HSE06 hybrid DFT gives the (101) surface of Sr8Ag (I4/mmm) (8.4 Å film) a computed band gap of 0.0 eV.
DFT (PBEsol) predicts that Cd$_2$HgS$_2$Se (Cmc2$_1$) has a lowest optical-branch frequency at the BZ center (negative for an imaginary mode) of 27.52 cm^-1.
WC predicts that La$_2$CoAlO$_6$ (R$\bar{3}$) has a conduction-band effective mass of 1.39 m_e.
r2SCANh predicts that Hf substituting for Ta in Ca2Ta2O7 (C2/m) (1 in 6) has a computed widest band gap in the vicinity of the Fermi level of 4.982 eV, a computed energy gap between occupied and unoccupied states of 1.051 eV, a total spin magnetic moment of the cell of 1 μB and a maximum atom-resolved spin moment of 0.463 μB.
DFT (PBEsol) predicts that CaZnGa$_3$ (I4mm) has a cell volume per atom of 19 Å3/atom.
DFT (PBEsol) gives the (100) surface of U$_3$O$_8$ (Cmmm) (6.9 Å thin film) a maximum atom-resolved spin moment of 0.615 μB.
r2SCAN meta-GGA predicts that SrTl2P2 (C2/m) has a computed band gap of 0.0 eV.
BEEF-vdW predicts that MgRuCoSi (F$\bar{4}$3m) (remark: doubtful: it includes the strain energy of another functional's geometry) has an E$_{form}$ of -0.3 eV/atom.
optB86b-vdW predicts that RuInPb (Imma) has a N(E) within ~0.4 eV of E$_F$ of 0.715 states/eV per atom.
DFT (PBEsol) gives a neutral C interstitial in V6PtAl (Pm-3) (32-atom cell, from the pure elements) an E$_f$ of 1.1 eV.
PET-OMat-S (machine-learned potential) gives the (100) surface of Cu$_2$GeSSe$_2$ (Cmc2$_1$) (11.5 Å thin film) a specific surface energy of 0.1 J m-2.
PET-OMat-S (machine-learned potential) gives Ta$_2$Nb$_2$Ru$_5$Co (Cm) a shear sound speed (polycrystalline) of 2.811 km s⁻¹ and a Debye temperature from elastic constants of 377.6 K.
HSE06 hybrid DFT predicts that a $\mathrm{Ar_{i}}^{0}$ center in cubic BaZrO$_3$ (supercell of 40 atoms) has a computed widest band gap in the vicinity of the Fermi level of 4.216 eV and a computed energy gap between occupied and unoccupied states of 4.216 eV. Measurements on undoped BaZrO3 (cubic perovskite, Pm-3m) find a band gap of 5.3 eV.
r2SCAN meta-GGA predicts that the (001) surface of Ti$_5$VIr$_6$ (Immm) (12.1 Å thin film) has a vacuum work function of 4.6 eV.
r2SCAN+rVV10 predicts that As substituting for Fe (site 2 of 2) in 6H-BaFeO3 (P63/mmc) (1 in 6) has a N(E) within ~0.4 eV of E$_F$ of 0.198 states/eV per atom, a near-E$_F$ spin polarization of -94.18 %, a total spin magnetic moment of the cell of 17 μB and a maximum atom-resolved spin moment of 3.844 μB.
PBEsol+D3(BJ) gives Cl substituting for As in zinc-blende InAs (F-43m) (1 in 16) (remark: doubtful: it includes the strain energy of another functional's geometry) a substitutional energy of 0.7 eV.
HSE06 hybrid DFT gives the (100) surface of SrMg$_4$Ga$_2$ (Cmmm) (6.8 Å thin film) a N(E) within ~0.2 eV of E$_F$ of 0.635 states/eV per atom.
v2-sregTM gives a $\mathrm{Lu_{Bi}}$ center in Bi$_2$O$_2$Te (I4/mmm) (sublattice concentration 1/10) a computed widest band gap in the vicinity of the Fermi level of 0.283 eV and a computed energy gap between occupied and unoccupied states of 0.283 eV.
r2SCAN meta-GGA gives a $\mathrm{Zn_{Al}}$ center in NbAuAl (P$\bar{6}$m2) (sublattice concentration 1/12) a substitutional energy of 0.6 eV.
DFT (PBEsol) predicts that CsKCd$_2$Sb$_2$ (P$\bar{3}$m1) has an incompressibility of 23 GPa.
r2SCAN meta-GGA predicts that Ag$_2$Co$_2$TeO$_6$ (C2/m) has a maximum atom-resolved spin moment of 2.669 μB and a median energy of optical excitations of 6.370 eV.
r2SCAN meta-GGA gives a $\mathrm{Va_{C}}^{0}$ center in Cr$_3$GaC$_2$ (P6$_3$/mmc) (48 atoms per supercell, pure elements as reference) an E$_f$ of 1.3 eV.
vdW-DF-cx predicts that the (100) surface of BaSrCdPBi (Cmc2$_1$) (4.6 Å thin film) has a valence band maximum below the vacuum level of 2.9 eV.
PET-OMat-S (machine-learned potential) gives a $\mathrm{K_{Ba}}$ center in Ba$_3$Mg$_4$Zn$_4$ (I$\bar{4}$2m) (sublattice concentration 1/9) a substitutional energy of 0.9 eV.